Calculated properties

- interstitial H in amorphous Ga-Zn-O with an Ga/Zn atomic ratio of 1/2, 156-atom sample no. 1: HSE06 (relaxed in HSE06) + transition-state theory with r2SCAN prefactors (remark: a learned potential made the glass; the activation energy is too high, to judge by measurements) diffusion activation energy of the defect (charge state +1, 100–400 °C) 1.19 eV, log10 of the pre-exponential factor of the diffusion coefficient in cm²/s, q = +1, from 100 to 400 °C -2.0
- SiH3SiH2 on Si-terminated CoSi2(111) with 16.1 preadsorbed Si atoms per nm², 1.12 nm² cell: r2SCAN+rVV10//rev-vdW-DF2 (remark: the same calculation in rev-vdW-DF2 missed its lab check on clean surfaces) E_form using SiH4 gas and H2 gas as references -0.87 eV
- a free-standing (110) film of 8 cation layers cut from polar orthorhombic (Pca21) ZrO2, polar axis c, with 3 × (O replaced by NH) on each face per 37 Å² cell: HSE06 on r2SCAN+rVV10 geometries (remark: not checked against measurements; sensitive to the arrangement of H; the k-mesh can miss a band edge) electron affinity χ referenced to the bulk CBM on the side with the higher vacuum level 1.25 eV, electron affinity E_vac − EC (bulk EC, lower of the two faces' vacuum levels) 0.72 eV
- an O vacancy holding two H in amorphous InGaZnO4 of low density (5.24 g/cm³), 8 sampled sites that can trap electrons, Fermi level at the conduction band minimum: DD-PBE0 (remark: a learned potential made the glass; not checked against measurements) sites stable in the 0 charge state, as a share of all sites 75 %, sites stable in the +1 charge state, as a share of all sites 12 %, sites stable in the +2 charge state, as a share of all sites 12 %
- porous carbon-doped oxide (SiCOH) with a methyl-to-silicon ratio of 2:3 (Si27C18O45H54 supercell), one CH4 molecule, at one cell's lowest site, centred 2.82 Å from the nearest atom of the undisturbed glass, closest contact H to H 2.53 Å: rev-vdW-DF2 on r2SCAN+rVV10 geometries (remark: not checked against measurements; the glass is a bond-switching model) energy of solution from the gas phase (negative if energetically favourable) -0.25 eV
- 75% Zr-substituted polar orthorhombic HfO2 (Pca21) with layer-by-layer dopant filling of adjacent cation planes normal to b, stress-free, Zr24Hf8O64 cell, uniform polarization reversal with the polar and spacer layers swapping roles: r2SCAN+rVV10 (remark: this method missed its lab check; another path to the same state is lower; real films switch at far lower fields) Ec (intrinsic, max. path slope, forward) 17.4 MV/cm, ideal coercive field from the steepest point of the switching energy profile, backward 17.3 MV/cm
- amorphous HfO2 surface with an OH density of 6.7 nm⁻², HfCl4 adsorbed on a full inhibitor layer of butylphosphonic acid (bound by BuPO3H2 + OH* → PC4H10O3* + H2O; 3.3 per nm²), less one molecule per cell,, 1.19 nm² cell: rev-vdW-DF2//r2SCAN+rVV10 (remark: not checked against measurements; includes a rearrangement of the surface; one patch of a glass that a learned potential made) energy of molecular adsorption, with negative values meaning bound -1.52 eV
- V_O defect in the vicinity of the polar-face 4H-SiC/nitrided SiO2 interface, 3.9 Å into the amorphous SiO2 from interface 1, the Si face, (0001), of 4H-SiC against nitrided SiO2, at a site bonded to 2 Si: HSE06 (remark: one site in one model; one charge is only metastable; this method missed its lab check) 0/-1 CTL referenced to the VBM of amorphous SiO2 5.95 eV, CTL (0/-1) depth below the a-SiO2 CBM 1.52 eV
- (3 -2 5)//(-4 1 -5) asymmetric boundary (96°) in MnP-structured NiSi: r2SCAN (remark: not checked against measurements; a lower structure may exist) grain boundary energy 1.08 J/m²
- P21/c HfO2 with N substituting on 3.12% of anion sites, charge-balanced by O vacancies at 1.56% site concentration, stress-free, Hf32O61N2 cell: LDA (remark: not checked against measurements) shortest cell edge in the pseudocubic setting 5.060 Å, pseudocubic lattice parameter bpc, with apc ≤ bpc ≤ cpc 5.136 Å, longest pseudocubic lattice parameter 5.225 Å
- dissociative electron attachment to gas-phase OsOF2 yielding O⁻ and OsF2: CCSD(T)//ωB97X-D3(BJ) (remark: not checked against measurements; some of this molecule's thresholds have a large triples correction) thermochemical onset at 0 K 4.24 eV
- 4H-SiC (P63mc), N on C's site next to interstitial N, 4H polytype, charge +1, spin 1/2, on the quasi-cubic site of C, about Cs symmetry, nucleus: C with 1 N at 1.38 Å and 2 Si at 1.80 Å, with the most spin: DD-PBE0 on HSE06 geometries A_iso(¹³C) 57.5 MHz, anisotropic ¹³C HFC A_aniso (A∥ = A_iso + 2A_aniso) 62.6 MHz, spin density integrated over the atom's Voronoi cell 0.643 electrons
- adsorbed CCO on Ir(211): rev-vdW-DF2 minimum adsorbate–surface C–Ir distance 2.03 Å, d(C–C) in the adsorbate 1.49 Å, C–O bond distance in the adsorbate 1.21 Å
- Os (osmium) (P6_3/mmc, No. 194), free-standing 0.48 nm diameter [10-10] nanowire, 6 atoms per repeat: RPBE on rescaled r2SCAN geometries maximum atomic magnetic moment 0.92 μB, lowest site magnetic moment (largest moment taken as positive) 0.17 μB, signed sum of atomic magnetic moments in the 6-atom cell 4.02 μB
- asymmetric 83° grain boundary (0 1 -3)/(-5 6 7) in D022 Al3Ti: PBEsol + Landauer transport (remark: the same calculation in r2SCAN missed its lab check on pure metals' clean boundaries; a form of nearly equal energy has another resistance) specific resistance 2.45 fΩ m², mean electron reflectivity seen from the (0 1 -3) grain 56.3 %, mean electron reflectivity seen from the (-5 6 7) grain 55.2 %, areal Landauer conductance 0.2277 ×10¹⁵ S/m²
- gaseous In(dmae), name: (2-dimethylaminoethoxo)indium: binary-encounter-Bethe (BEB) theory on Hartree-Fock orbitals with an ωB97M-V threshold (remark: not checked against measurements) maximum total electron-impact ionization cross section 17.8 Å², electron energy E_max at peak ionization cross section 80 eV
- amorphous Al2O3 surface with an OH density of 7.2 nm⁻², MoO2Cl2 adsorbed on a full inhibitor layer of benzotriazole (bound by benzotriazole + OH* → C6H4N3* + H2O; 3.6 per nm²), less one molecule per cell,, 1.11 nm² cell: optB88-vdW//r2SCAN+rVV10 (remark: not checked against measurements; includes a rearrangement of the surface; one patch of a glass that a learned potential made; the slab has a lower form) energy of molecular adsorption, with negative values meaning bound -1.37 eV
- dissociative electron attachment to gas-phase ReH3 yielding H⁻ and ReH2: PBE0-D3(BJ)//ωB97X-D3(BJ) (remark: not checked against measurements; a ground state's spin is unsure) thermochemical onset at 0 K 2.01 eV
- Zr3Au2Al (Fd-3m, No. 227), r2SCAN structure: LAK average Fermi velocity 2.10 ×10⁵ m/s
- a stack of MoSe2, MoSe2 and WSe2 (bottom to top) in AbA BaB AcA stacking, sites lettered from the bottom, anions in capitals, strained to a common lattice: optB86b-vdW (remark: not checked against measurements) energy of the valence band top measured from the vacuum level above -5.213 eV, conduction band minimum relative to the top vacuum level -4.181 eV
- conversion of CuCl(g) and SiH3(g) into Cu(g) and SiH3Cl(g) via abstraction: transition-state theory with Eckart tunneling on CCSD(T)//ωB97X-D3(BJ) (remark: not checked against measurements; in ωB97M-V at 300 °C it's limited by collisions, so only an upper bound; overstated, as the saddle lies below the reactants; its basis overbinds saddles with such heavy atoms, so the barrier is probably too low) log10 of the high-pressure-limit rate constant (cm³ molecule⁻¹ s⁻¹) at 100 °C -9.3, log10 of the high-pressure-limit rate constant (cm³ molecule⁻¹ s⁻¹) at 200 °C -9.3, log10 of the high-pressure-limit rate constant (cm³ molecule⁻¹ s⁻¹) at 300 °C -9.3, log10 of the high-pressure-limit rate constant (cm³ molecule⁻¹ s⁻¹) at 400 °C -9.2
- bare W(110) surface, reaction Mo(NMe2)4 → Mo(NMe2)3* + NMe2* (Mo(NMe2)4 = tetrakis(dimethylamido)molybdenum), 1.13 nm² cell: rev-vdW-DF2//r2SCAN+rVV10 (remark: not checked against measurements; other bonds change too) final-state energy with products adsorbed, relative to reactants at infinite separation -5.02 eV
- CaCu4Al8 (I4/mmm, No. 139), r2SCAN structure: HSE06 + Boltzmann transport with a constant mean free path (remark: the same calculation in r2SCAN missed its lab check) 1/(e·abs(mean RH)) at 295 K 1.97 ×10²² cm⁻³, Hall mobility at 295 K divided by the mean free path in nm 1.71 cm2/V·s
- TiN (titanium nitride) (Fm-3m, No. 225), neutral vacancy on the nitrogen sublattice, removed N referred to the pure element: RPBE on rescaled r2SCAN geometries (remark: not checked against measurements) ΔEf 2.11 eV